Relaxed structures from a DFT study of these cases:
- C on O's site with added H near the interface of amorphous HfO2 on amorphous InGaZnO4
- C on O's site near the interface of amorphous HfO2 on amorphous InGaZnO4

They can include metastable forms and reference structures, such as a clean host or a free molecule. Learned potentials proposed many of the starting structures, and made any amorphous part.

A periodic cell (CGa20HHf40In20O159Zn20, charge +5), relaxed in r2SCAN:
261
Lattice="11 0 0 0 11 0 0 0 26.3517" pbc="T T T"
O 7.938 1.126 0.083
O 6.093 8.445 0.131
In 1.815 9.376 0.231
O 5.3 0.048 0.411
Ga 0.872 4.496 0.619
O 3.515 8.263 0.708
O 10.342 5.679 0.824
Zn 5.348 1.956 0.898
In 9.645 2.168 0.896
O 0.3 8.045 1.145
O 4.403 5.011 1.208
O 7.679 9.81 1.548
Zn 7.17 7.726 1.648
O 7.379 5.668 1.69
O 1.863 5.636 1.798
In 4.959 9.605 1.839
In 9.782 9.685 1.768
In 1.98 1.127 1.865
O 0.871 2.951 1.9
O 0.834 10.33 1.933
Zn 7.422 0.655 2.143
O 3.789 2.182 2.097
Zn 5.983 4.325 2.15
O 6.653 2.469 2.311
Zn 3.081 3.958 2.344
Ga 9.146 5.593 2.302
In 3.692 6.745 2.272
Ga 0.76 6.928 2.531
O 8.988 7.634 2.467
O 9.429 0.756 2.604
O 9.343 3.703 2.596
O 5.488 7.77 2.796
O 3.328 10.55 2.817
O 2.076 7.951 3.364
O 5.992 10.869 3.399
Zn 4.451 1.088 3.59
O 10.634 5.961 3.644
Ga 1.73 9.815 3.586
Zn 7.954 2.929 3.682
In 0.284 3.845 3.755
O 5.533 4.639 3.966
O 1.323 0.764 4.078
O 2.285 4.077 4.15
In 6.091 6.658 4.529
O 10.612 9.313 4.548
In 10.268 0.584 4.627
O 3.891 6.533 4.632
In 9.298 7.604 4.589
O 8.123 5.778 4.725
Ga 6.937 10.114 4.771
O 7.346 8.367 4.997
O 10.248 2.758 5.186
O 8.332 0.247 5.308
O 3.967 1.965 5.308
In 3.961 4.404 5.31
O 7.296 2.838 5.448
Ga 3.101 7.93 5.441
O 2.38 9.629 5.412
In 2.329 0.772 5.976
Zn 5.692 1.907 6.047
Ga 7.471 4.566 5.965
O 1.311 7.372 6.148
O 6.003 10.807 6.24
Zn 0.491 9.338 6.407
O 5.92 5.404 6.456
O 0.33 0.358 6.644
C 0.597 6.499 6.72
O 10.303 6.788 6.655
O 4.512 8.211 6.713
Ga 10.163 3.023 6.977
Ga 7.777 0.584 7.069
O 3.42 4.434 7.305
O 8.765 4.423 7.44
Ga 4.876 9.873 7.37
Zn 1.608 5.048 7.686
Zn 5.538 6.828 7.662
O 3.395 10.97 7.67
O 6.473 1.799 7.841
O 9.13 1.795 7.871
O 0.7 3.334 7.873
Ga 9.053 6.179 7.998
O 8.586 10.195 7.966
O 7.495 7.071 8.298
O 0.429 9.114 8.418
In 10.388 0.079 8.64
Ga 4.476 4.352 8.841
O 5.805 10.069 8.965
In 7.776 2.963 9.107
Zn 5.204 1.142 9.2
Zn 1.731 2.443 9.191
O 4.518 6.232 9.229
In 7.616 8.934 9.251
Ga 2.605 10.343 9.261
O 10.194 6.307 9.443
O 3.77 2.723 9.464
O 6.245 4.357 9.548
O 1.259 0.499 9.561
O 1.99 5.551 9.629
O 3.46 8.771 9.715
Ga 10.891 8.128 9.883
H 1.098 5.654 9.993
Ga 2.987 7.05 10.303
O 3.937 0.192 10.443
O 9.711 0.885 10.493
O 9.316 8.847 10.534
O 6.584 1.721 10.582
In 6.158 6.266 10.739
Ga 4.849 9.507 10.833
O 8.75 3.686 10.895
Ga 9.53 5.386 10.95
O 6.408 8.424 10.905
O 1.304 7.784 11
O 1.371 2.474 11.13
In 8.007 0.504 11.491
Zn 0.412 0.641 11.532
In 3.465 1.946 11.485
O 8.139 6.352 11.561
O 4.216 6.877 11.722
Zn 6.698 3.285 11.793
O 10.993 5.004 11.978
O 3.336 4.016 12.095
Ga 1.506 3.982 12.158
O 5.971 4.875 12.509
In 8.668 8.28 12.513
O 0.265 9.935 12.481
O 4.658 9.74 12.673
In 9.647 3.025 12.836
Ga 4.142 5.453 12.839
Ga 1.042 8.284 12.862
O 7.721 2.035 13.03
O 8.112 10.319 13.12
O 2.926 1.128 13.258
O 10.829 1.474 13.363
O 1.962 6.593 13.432
O 10.423 7.434 13.357
Zn 5.723 8.544 13.614
Zn 7.449 5.713 13.672
O 7.259 7.595 13.841
O 1.067 3.72 13.944
Zn 10.134 10.6 13.932
O 9.238 4.682 13.965
Zn 3.369 10.302 14.012
Hf 0.166 5.695 14.204
O 1.967 8.898 14.523
O 4.213 5.662 14.649
Hf 1.631 1.739 14.686
Hf 7.361 0.993 14.82
Hf 2.941 7.247 15.245
O 5.732 2.286 15.271
O 4.675 8.37 15.309
O 0.449 0.059 15.388
O 6.959 4.936 15.44
O 8.83 10.882 15.55
O 8.623 2.44 15.674
Hf 5.111 4.165 15.659
O 2.969 0.174 15.797
O 1.568 5.791 15.826
O 5.934 10.819 15.751
O 3.249 2.93 15.871
O 10.041 6.05 15.9
Hf 8.804 4.444 16.152
O 0.634 2.345 16.323
Hf 4.524 1.226 16.623
Hf 10.002 1.161 16.622
Hf 5.839 9.026 16.841
Hf 1.225 9.749 16.768
O 7.489 7.987 17.023
O 2.388 8.002 17.099
O 10.742 8.272 17.159
Hf 0.454 6.375 17.432
O 10.774 4.306 17.507
O 5.198 4.469 17.548
Hf 1.818 3.393 17.599
O 8.086 4.784 17.931
O 10.508 10.65 17.887
O 5.014 7.495 17.965
O 5.896 1.576 18.081
Hf 9.01 8.787 18.212
O 9.341 1.999 18.338
O 3.436 2.205 18.28
O 2.238 10.404 18.312
Hf 6.668 6.228 18.356
O 5.004 10.078 18.416
O 2.004 5.235 18.549
O 7.914 10.43 18.587
O 1.036 2.3 19.047
Hf 3.476 8.595 19.03
Hf 5.204 3.245 19.251
Hf 9.932 3.801 19.317
O 10.557 6.129 19.327
O 8.078 7.284 19.347
Hf 9.67 0.466 19.705
O 1.632 7.863 19.718
Hf 6.333 0.333 19.776
Hf 2.541 0.916 19.755
O 5.83 5.351 19.888
O 9.967 9.008 20.016
O 6.843 2.561 20.22
O 4.567 1.354 20.4
Hf 1.385 5.867 20.418
O 8.635 4.799 20.484
O 2.998 10 20.619
O 0.512 0.218 20.659
O 4.239 7.665 20.672
O 9.698 2.261 20.779
O 4.083 3.891 20.819
O 0.383 4.172 20.841
O 8.105 0.234 20.97
Hf 9.277 6.682 20.963
Hf 0.752 9.173 21.114
O 5.998 9.95 21.413
O 2.301 2.012 21.493
Hf 4.67 5.772 21.634
Hf 7.588 3.609 21.767
O 0.175 7.072 21.792
Hf 0.404 2.298 21.868
O 2.564 5.975 22.047
O 7.966 7.861 21.963
Hf 4.183 9.307 22.216
Hf 4.148 2.4 22.341
O 6.503 5.244 22.4
Hf 7.902 9.841 22.435
O 2.107 8.713 22.625
O 10.095 9.588 22.604
O 4.078 0.298 22.83
O 6.195 2.497 22.881
O 8.945 5.626 22.859
O 5.096 7.428 23.114
O 8.78 2.886 23.246
O 4.171 4.347 23.265
O 0.608 0.879 23.479
O 0.475 3.445 23.533
Hf 1.617 6.993 23.521
Hf 7.247 6.789 23.551
O 8.548 0.117 24.056
O 7.138 8.834 24.13
O 3.281 2.178 24.317
Hf 9.772 4.412 24.285
Hf 10.441 10.468 24.39
O 6.174 0.367 24.525
O 3.942 9.382 24.481
Hf 7.323 2.08 24.582
O 0.125 6.063 24.596
Hf 4.187 0.355 24.847
O 3.041 6.433 24.902
O 0.67 8.672 24.918
Hf 1.248 2.121 25.005
O 5.753 5.886 25.143
Hf 4.112 4.359 25.205
O 8.47 6.548 25.241
Hf 4.644 7.651 25.216
O 8.252 3.732 25.538
O 5.593 2.975 25.636
Hf 7.284 10.108 25.784
O 10.759 3.384 25.909
Hf 10.216 7.336 25.868
O 9.342 9.301 25.932
O 10.886 0.821 25.984
O 2.286 3.795 25.978
O 2.463 0.41 26.141
Zn 7.23 5.198 26.178

A periodic cell (CGa20HHf40In20O159Zn20, charge +5), relaxed in r2SCAN:
261
Lattice="11 0 0 0 11 0 0 0 26.3517" pbc="T T T"
O 7.921 1.14 0.077
O 6.071 8.489 0.138
In 1.798 9.424 0.205
O 5.313 0.154 0.412
Ga 0.938 4.535 0.621
O 3.474 8.288 0.707
In 9.605 2.257 0.82
O 10.404 5.74 0.837
Zn 5.342 2.108 0.929
O 0.247 8.113 1.19
O 4.462 4.995 1.581
O 7.703 9.821 1.574
O 7.359 5.682 1.685
Zn 7.128 7.741 1.672
In 1.978 1.181 1.819
O 1.845 5.687 1.839
In 4.92 9.671 1.773
In 9.775 9.738 1.792
O 0.941 3.036 1.941
O 0.814 10.401 1.921
Zn 7.364 0.73 2.022
O 3.783 2.206 2.125
Ga 9.147 5.616 2.198
In 3.661 6.788 2.26
O 6.655 2.586 2.364
Zn 3.049 3.961 2.47
Zn 6.063 4.436 2.511
Ga 0.69 6.944 2.541
O 8.933 7.577 2.523
O 9.37 0.905 2.631
O 9.367 3.766 2.598
O 5.412 7.878 2.824
O 3.305 10.577 2.801
O 5.97 10.979 3.296
O 2.034 7.958 3.418
Zn 4.411 1.12 3.612
Ga 1.716 9.868 3.558
Zn 8.126 2.741 3.697
O 10.571 5.984 3.712
In 0.274 3.878 3.795
O 1.334 0.786 4.107
O 2.27 4.086 4.252
O 5.946 4.972 4.402
O 10.588 9.328 4.433
In 10.293 0.641 4.633
O 3.829 6.426 4.63
In 9.275 7.6 4.63
Ga 6.99 10.284 4.624
In 5.938 7.07 4.702
O 7.398 8.546 4.82
O 10.223 2.782 5.215
O 8.381 0.288 5.315
O 3.945 2.002 5.346
Ga 2.953 7.859 5.296
O 7.298 2.798 5.402
O 2.376 9.613 5.383
In 3.826 4.417 5.561
O 7.963 6.204 5.828
Ga 7.081 4.528 5.918
In 2.342 0.746 6.013
Zn 5.695 1.889 6.052
O 5.993 10.833 6.097
Zn 0.454 9.308 6.242
O 1.369 7.383 6.33
O 4.678 8.123 6.423
O 0.349 0.246 6.654
O 10.332 6.813 6.674
C 0.577 6.541 6.906
Ga 10.013 3.074 7.023
O 5.575 4.785 7.023
Ga 7.791 0.517 7.094
Ga 4.94 9.803 7.197
O 8.598 4.308 7.536
O 3.054 4.361 7.47
Zn 5.405 6.713 7.625
O 3.425 10.812 7.622
Ga 8.724 6.174 7.689
O 6.479 1.736 7.816
O 9.105 1.712 7.869
O 8.648 10.092 7.937
O 0.515 3.317 7.99
Zn 1.351 5.098 8.121
O 0.257 8.909 8.405
O 7.218 7.008 8.47
In 10.398 0.126 8.631
H 1.211 8.855 8.561
Ga 4.414 4.297 8.797
O 5.826 10.047 8.761
Zn 1.809 2.413 9.067
In 7.657 3.001 9.067
Zn 5.306 1.031 9.242
O 4.386 6.219 9.169
O 9.87 6.345 9.274
In 7.541 8.954 9.263
O 3.826 2.551 9.385
Ga 2.861 10.415 9.359
O 1.342 0.376 9.5
O 3.421 8.711 9.845
O 6.083 4.293 9.864
O 1.98 5.301 10.011
Ga 10.678 7.922 9.981
Ga 2.924 6.888 10.377
O 9.793 0.813 10.504
O 4.088 0.127 10.601
O 6.65 1.671 10.554
In 6.138 6.343 10.58
O 9.216 8.847 10.602
O 8.679 3.672 10.796
Ga 9.37 5.394 10.796
O 1.21 7.773 10.942
O 6.344 8.497 10.944
O 1.414 2.512 11
Ga 4.713 9.352 11.113
In 8.079 0.51 11.509
Zn 0.512 0.687 11.485
In 3.453 1.96 11.509
Ga 1.552 4.296 11.593
O 8.005 6.297 11.613
O 4.309 6.711 11.72
Zn 6.681 3.283 11.786
O 10.797 4.987 11.871
O 3.417 3.982 12.013
O 0.419 9.992 12.504
In 9.709 3.111 12.648
In 8.569 8.331 12.585
Ga 1.028 8.287 12.847
Ga 4.295 5.292 12.881
O 4.377 9.47 12.881
O 7.839 2.051 12.99
O 6.037 4.545 13.078
O 7.718 10.301 13.085
O 10.844 1.54 13.239
O 2.829 1.096 13.283
O 10.382 7.455 13.296
O 1.965 6.706 13.393
O 1.203 3.934 13.562
Zn 7.642 5.701 13.718
Zn 5.722 8.529 13.771
O 7.255 7.554 13.915
O 9.334 4.594 14.04
Zn 10.511 10.672 14.01
Hf 0.197 5.706 14.128
Zn 3.224 10.349 14.157
Hf 1.537 2.154 14.447
Hf 7.443 0.902 14.725
O 4.202 5.569 14.695
O 1.845 8.886 14.704
O 5.694 2.256 15.121
Hf 2.966 7.197 15.249
O 9.099 10.884 15.311
Hf 5.554 4.234 15.434
O 4.717 8.242 15.429
O 0.772 0.339 15.511
O 8.509 2.335 15.735
O 7.276 5.115 15.653
O 2.974 2.698 15.822
O 1.627 5.706 15.785
O 6.108 10.795 15.79
O 0.213 2.813 15.92
O 10.177 6.016 15.902
O 3.349 10.753 16.064
Hf 9.139 4.282 16.218
Hf 4.538 1.259 16.543
Hf 10.092 1.195 16.554
Hf 1.332 9.738 16.733
Hf 5.86 9.042 16.888
O 7.525 8.011 16.989
O 2.403 7.868 17.137
O 10.809 8.268 17.142
O 5.347 4.353 17.376
Hf 0.592 6.413 17.425
Hf 1.782 3.374 17.462
O 10.88 4.354 17.643
O 10.507 10.625 17.819
O 5.886 1.503 18.042
O 8.294 4.677 17.994
O 5.092 7.434 18.006
O 3.487 2.28 18.245
Hf 6.772 6.152 18.198
Hf 9.068 8.763 18.168
O 9.377 2.037 18.27
O 2.272 10.258 18.374
O 2.114 5.167 18.536
O 1.05 1.979 18.632
O 5.099 9.972 18.58
O 7.976 10.416 18.562
Hf 3.549 8.521 19.035
Hf 5.227 3.239 19.133
Hf 9.844 3.849 19.319
O 10.629 6.141 19.347
O 8.136 7.222 19.26
Hf 9.693 0.492 19.605
Hf 6.346 0.3 19.742
Hf 2.568 0.872 19.65
O 1.712 7.793 19.739
O 5.912 5.313 19.782
O 10.024 8.882 20.014
O 6.866 2.549 20.149
O 4.581 1.329 20.365
Hf 1.43 5.78 20.373
O 0.508 0.204 20.621
O 8.692 4.858 20.608
O 2.995 9.972 20.65
O 9.706 2.255 20.737
O 0.468 4.05 20.725
O 4.314 7.662 20.71
O 4.148 3.898 20.75
O 8.152 0.212 20.917
Hf 9.327 6.789 20.929
Hf 0.831 9.152 21.068
O 2.286 2.02 21.355
Hf 4.726 5.765 21.546
O 6.017 9.994 21.47
Hf 7.521 3.615 21.699
Hf 0.398 2.253 21.831
O 0.235 7.047 21.803
O 7.935 7.907 21.915
O 2.612 5.957 22.011
Hf 4.136 2.375 22.241
Hf 4.204 9.324 22.223
O 6.526 5.28 22.394
Hf 7.92 9.885 22.414
O 2.13 8.707 22.649
O 10.105 9.592 22.609
O 4.059 0.319 22.823
O 6.171 2.479 22.847
O 9.007 5.782 22.927
O 8.723 2.982 23.21
O 4.187 4.335 23.173
O 5.134 7.46 23.154
O 0.654 0.884 23.471
O 0.443 3.45 23.489
Hf 7.299 6.838 23.536
Hf 1.624 6.968 23.455
O 8.574 0.197 24.034
O 7.232 8.852 24.147
O 3.277 2.222 24.266
Hf 9.777 4.454 24.26
Hf 10.453 10.494 24.362
O 6.194 0.355 24.497
Hf 7.318 2.085 24.535
O 3.956 9.427 24.515
O 0.151 6.086 24.621
Hf 4.205 0.409 24.834
O 3.061 6.407 24.878
O 0.664 8.71 24.927
Hf 1.255 2.172 24.977
Hf 4.118 4.36 25.077
O 5.707 5.859 25.208
Hf 4.633 7.653 25.19
O 8.457 6.556 25.31
O 5.602 2.99 25.593
O 8.309 3.696 25.583
Hf 7.302 10.118 25.776
O 10.814 3.466 25.906
Hf 10.216 7.375 25.855
O 9.353 9.358 25.936
O 10.882 0.903 25.969
O 2.343 3.816 25.982
O 2.466 0.455 26.127
Zn 7.195 5.133 26.186

A periodic cell (CGa20HHf40In20O159Zn20, charge +5), relaxed in r2SCAN:
261
Lattice="11 0 0 0 11 0 0 0 26.3517" pbc="T T T"
O 7.913 1.139 0.087
O 6.072 8.485 0.143
In 1.803 9.413 0.207
O 5.307 0.152 0.419
Ga 0.944 4.535 0.614
O 3.479 8.276 0.709
In 9.596 2.26 0.821
O 10.406 5.741 0.841
Zn 5.347 2.107 0.943
O 0.262 8.101 1.173
O 4.47 4.983 1.619
O 7.699 9.823 1.566
O 7.369 5.703 1.706
Zn 7.142 7.762 1.693
In 1.979 1.159 1.842
In 4.913 9.668 1.781
In 9.773 9.751 1.752
O 0.957 3.028 1.931
O 1.849 5.669 1.852
O 0.805 10.381 1.935
Zn 7.364 0.724 2.038
O 3.784 2.195 2.137
Ga 9.156 5.631 2.212
In 3.67 6.784 2.267
O 6.657 2.578 2.401
Zn 3.045 3.947 2.487
Zn 6.083 4.435 2.53
Ga 0.694 6.94 2.533
O 8.961 7.611 2.545
O 9.371 0.897 2.648
O 9.362 3.765 2.587
O 5.422 7.882 2.836
O 3.299 10.558 2.821
O 5.972 10.969 3.314
O 2.038 7.949 3.411
Zn 4.417 1.113 3.619
Ga 1.694 9.848 3.587
Zn 8.154 2.711 3.724
O 10.568 5.98 3.706
In 0.266 3.878 3.756
O 1.347 0.784 4.095
O 2.25 4.063 4.281
O 5.939 4.98 4.422
O 3.841 6.43 4.627
O 10.655 9.336 4.566
In 10.312 0.59 4.661
In 5.954 7.089 4.716
In 9.32 7.633 4.661
Ga 6.987 10.29 4.654
O 7.426 8.557 4.83
O 10.207 2.78 5.173
O 8.364 0.331 5.324
Ga 2.958 7.856 5.293
O 3.962 2.014 5.358
O 7.329 2.825 5.447
O 2.382 9.598 5.402
In 3.821 4.438 5.558
Ga 7.049 4.551 5.935
O 7.94 6.212 5.866
In 2.373 0.716 5.996
Zn 5.712 1.9 6.065
O 5.98 10.828 6.129
O 1.368 7.295 6.225
O 4.694 8.117 6.436
Zn 0.518 9.334 6.438
O 0.37 0.357 6.649
O 10.328 6.793 6.658
Ga 9.878 3.044 6.939
C 0.581 6.563 6.912
O 5.516 4.762 7.042
Ga 7.773 0.518 7.116
H 1.296 3.463 7.122
Ga 4.923 9.797 7.241
O 2.943 4.375 7.456
O 8.611 4.311 7.574
O 3.391 10.783 7.64
Ga 8.743 6.185 7.714
Zn 5.407 6.725 7.656
O 6.47 1.734 7.843
O 0.588 3.306 7.782
O 9.113 1.709 7.9
O 8.607 10.08 7.911
Zn 1.406 5.349 8.28
O 0.41 9.079 8.406
O 7.22 6.987 8.498
In 10.392 0.037 8.64
Ga 4.392 4.309 8.794
O 5.816 10.033 8.808
Zn 1.828 2.37 9.127
In 7.637 2.995 9.11
Zn 5.226 1.022 9.226
O 4.362 6.202 9.171
O 9.939 6.375 9.253
In 7.562 8.941 9.278
Ga 2.628 10.24 9.282
O 3.805 2.588 9.358
O 1.308 0.457 9.518
Ga 10.802 8.043 9.831
O 3.443 8.672 9.824
O 6.073 4.298 9.885
O 2.01 5.307 10.084
Ga 2.933 6.923 10.444
O 3.945 0.117 10.496
O 9.744 0.821 10.481
O 6.574 1.669 10.575
In 6.146 6.343 10.6
O 9.27 8.837 10.557
O 8.718 3.71 10.769
Ga 9.414 5.45 10.787
O 6.343 8.5 10.945
O 1.371 2.549 11.01
O 1.224 7.782 10.965
Ga 4.73 9.438 11.011
In 8.04 0.521 11.501
Zn 0.452 0.687 11.485
In 3.415 1.908 11.501
O 8.027 6.316 11.602
Ga 1.562 4.298 11.666
O 4.329 6.683 11.749
Zn 6.635 3.279 11.802
O 10.805 5.006 11.896
O 3.432 3.929 12.041
In 8.612 8.338 12.546
O 0.36 9.984 12.497
In 9.687 3.131 12.634
Ga 1.015 8.286 12.847
O 4.428 9.548 12.802
Ga 4.303 5.256 12.896
O 7.818 2.066 12.981
O 6.059 4.558 13.102
O 7.747 10.307 13.081
O 10.809 1.547 13.236
O 2.788 1.071 13.278
O 10.385 7.457 13.335
O 1.967 6.685 13.386
O 1.2 3.927 13.588
Zn 7.661 5.735 13.742
Zn 5.732 8.539 13.674
O 7.276 7.586 13.884
Zn 10.465 10.67 14.004
O 9.327 4.595 14.054
Hf 0.188 5.709 14.141
Zn 3.249 10.325 14.125
Hf 1.513 2.128 14.453
Hf 7.432 0.903 14.718
O 4.193 5.534 14.71
O 1.857 8.879 14.668
O 5.679 2.253 15.118
Hf 2.972 7.183 15.229
O 9.073 10.876 15.326
Hf 5.576 4.232 15.436
O 4.725 8.233 15.351
O 0.748 0.328 15.503
O 8.488 2.333 15.738
O 7.283 5.144 15.682
O 2.946 2.663 15.828
O 1.622 5.707 15.788
O 6.098 10.797 15.781
O 0.188 2.803 15.926
O 10.172 6.014 15.92
O 3.346 10.734 16.042
Hf 9.148 4.272 16.229
Hf 4.529 1.247 16.537
Hf 10.072 1.183 16.558
Hf 1.343 9.738 16.718
Hf 5.847 9.021 16.837
O 7.526 8.022 16.977
O 2.415 7.874 17.116
O 10.818 8.27 17.138
O 5.348 4.338 17.374
Hf 0.599 6.415 17.428
Hf 1.777 3.365 17.466
O 10.886 4.351 17.647
O 10.511 10.624 17.824
O 5.882 1.493 18.036
O 8.3 4.663 18.004
O 5.087 7.418 17.964
O 3.486 2.272 18.245
Hf 6.779 6.143 18.179
Hf 9.071 8.765 18.158
O 9.377 2.036 18.276
O 2.279 10.261 18.361
O 2.12 5.161 18.535
O 1.048 1.983 18.649
O 5.11 9.954 18.55
O 7.993 10.423 18.566
Hf 3.56 8.513 19.017
Hf 5.23 3.23 19.128
O 8.142 7.216 19.244
Hf 9.85 3.846 19.324
O 10.633 6.131 19.349
Hf 9.694 0.49 19.609
Hf 2.57 0.866 19.65
Hf 6.347 0.287 19.728
O 1.716 7.786 19.72
O 5.913 5.312 19.767
O 10.026 8.868 20.009
O 6.868 2.54 20.145
O 4.583 1.317 20.363
Hf 1.436 5.773 20.37
O 0.511 0.194 20.623
O 8.695 4.854 20.612
O 3 9.961 20.638
O 9.706 2.253 20.747
O 4.155 3.888 20.748
O 0.474 4.046 20.733
O 4.321 7.652 20.692
O 8.151 0.208 20.919
Hf 9.329 6.789 20.92
Hf 0.837 9.14 21.055
O 2.29 2.012 21.359
Hf 4.734 5.758 21.535
O 6.016 9.984 21.459
Hf 7.527 3.6 21.695
Hf 0.403 2.249 21.834
O 0.24 7.046 21.797
O 7.934 7.902 21.91
O 2.62 5.954 22.006
Hf 4.14 2.364 22.239
Hf 4.206 9.317 22.215
O 6.532 5.271 22.387
Hf 7.918 9.881 22.412
O 2.133 8.702 22.64
O 10.095 9.589 22.608
O 4.062 0.308 22.823
O 6.174 2.472 22.849
O 9.014 5.783 22.927
O 5.133 7.451 23.146
O 8.721 2.979 23.22
O 4.19 4.324 23.169
Hf 1.632 6.964 23.449
O 0.655 0.879 23.476
O 0.441 3.442 23.495
Hf 7.302 6.831 23.529
O 8.566 0.19 24.039
O 7.222 8.845 24.146
O 3.274 2.211 24.266
Hf 9.775 4.452 24.262
Hf 10.451 10.49 24.358
O 6.186 0.355 24.503
Hf 7.313 2.085 24.542
O 3.953 9.419 24.517
O 0.16 6.079 24.62
Hf 4.198 0.402 24.837
O 3.067 6.404 24.874
O 0.665 8.71 24.921
Hf 1.252 2.165 24.984
Hf 4.121 4.355 25.07
O 5.71 5.85 25.213
Hf 4.641 7.649 25.188
O 8.461 6.549 25.307
O 5.598 2.983 25.602
O 8.304 3.698 25.592
Hf 10.223 7.369 25.847
Hf 7.292 10.115 25.773
O 10.813 3.464 25.91
O 9.349 9.35 25.93
O 10.871 0.898 25.975
O 2.345 3.818 25.973
O 2.461 0.447 26.138
Zn 7.204 5.148 26.202
